Calculated properties

Calculations on CoCu2 (space group P-3m1, No. 164) with GGA-PBEsol yield a calculated band gap of 0.00 eV.
Calculations on Ca2AgSn (space group Amm2, No. 38) (under biaxial strain of -1.2% in the (100) plane) with GGA-PBEsol yield a lattice constant a of 4.821 Å, a lattice constant b of 3.861 Å, a lattice constant c of 11.48 Å, a density of 4.766 g/cm³, a mean distance to the nearest neighbour of 3.048 Å and a shortest distance from Sn to its first shell of neighbours of 2.922 Å.
With GGA-PBE, we obtain for PbZnSSe (space group P3m1, No. 156) (in the PbCdSSe lattice) a calculated band gap of 0.84 eV.
Calculations on GeSi2 (space group Cm) (at 2 GPa) with GFN1-xTB (tight binding) (remark: doubtful: the gap is so narrow that the bands may be inverted) yield an electron effective mass of 0.30 m_e.